First-principles data

According to HSE06 hybrid DFT, monoclinic Ir2Rh3Pt2 [C2/m] has a computed energy band gap of 0.0 eV.
According to HSE06 hybrid DFT, trigonal Pb3Cd3SSe5 [P3m1] has a computed energy band gap of 1.5 eV.
According to BEEF-vdW, L12 TiIr3 [Pm-3m] (at 2 GPa) has a computed energy band gap of 0.0 eV.
At the QSGW level, cubic CsPbBr3 [Pm-3m] shows a computed energy band gap of 3.4 eV.
At the optB88-vdW level, orthorhombic Ta2W3C2N3 [Amm2] (under biaxial strain of -1.5% in the (010) plane) shows a computed energy band gap of 0.0 eV.
According to HSE06 hybrid DFT, monoclinic Ga2AlB2As5 [Cm] (under biaxial strain of -0.5% in the (010) plane) has a computed energy band gap of 1.2 eV.
At the DFT (PBEsol) level, monoclinic RuCo6 [C2/m] shows a computed energy band gap of 0.0 eV.
According to r2SCAN meta-GGA, orthorhombic Sc3Zn4Si4 [Immm] (uniaxial strain ∥ [010]: -1.2%) has a computed energy band gap of 0.0 eV.
According to HSE06 hybrid DFT, L12 Fe3Pt [Pm-3m] (+1% biaxial strain in the (111) plane) has a computed energy band gap of 0.0 eV.
When Zr (hexagonal, P63/mmc) is measured, the band gap is 0 eV (a metal, no gap). At the WC level, face-centered cubic Zr shows a computed energy band gap of 0.0 eV.
According to DFT-LDA, monoclinic Sc2FeRu3C2P2 [Cm] (under biaxial strain of +1.6% in the (100) plane) has a computed energy band gap of 0.0 eV.
According to HSE06 hybrid DFT, trigonal W2RuPd2Si4 [P3m1] has a computed energy band gap of 0.0 eV.
At the MGGAC level, orthorhombic Ba2ZnO3 [Immm] (uniaxial strain ∥ [100]: +1%) shows a computed energy band gap of 1.2 eV.
At the r2SCAN+D3(BJ) level, monoclinic Cs4IrS4 [C2/m] (remark: not the ground state) shows a computed energy band gap of 0.3 eV.
At the LAK level, trigonal Sn8SiC7 [P3m1] (at a pressure of 2 GPa) shows a computed energy band gap of 0.0 eV.
According to r2SCAN0, trigonal RbK5As2 [P3m1] has a computed energy band gap of 1.4 eV.
According to HSE06 hybrid DFT, rhombohedral ScAl2CNO [R-3m] has a computed energy band gap of 1.1 eV.
According to HSE06 hybrid DFT, rhombohedral Zn3In2Se6 [R3] (+2.25% [11-20] uniaxial strain, lateral dimensions fixed) has a computed energy band gap of 1.9 eV.
At the HSEsol level, tetragonal Sr3Fe2O4Cl2 [I4/mmm] (remark: doubtful: the run may have ended in a false, metastable or unconverged electronic or spin state) shows a computed energy band gap of 0.0 eV.
According to RS-DDH, triclinic C11H8BrN3O [P-1] (at a pressure of 2 GPa) has a computed energy band gap of 4.1 eV.
At the optPBE-vdW level, Mo5Pd [Cmmm] shows a computed energy band gap of 0.0 eV.
At the mTASK level, RbKMgSnTe4 [P4222] shows a computed energy band gap of 1.0 eV.
When unstrained Fe2O3 (hematite, R-3c) is measured, the band gap is 2.2 eV. At the MS-B86bl level, α-Fe2O3 [R-3c] (+3.38% shear, axes [11-20] and [0001]) shows a computed energy band gap of 0.0 eV.
At the DFT (PBEsol) level, cubic RhNiZnGa [F-43m] (under biaxial strain of +2.4% in the (110) plane) shows a computed energy band gap of 0.0 eV.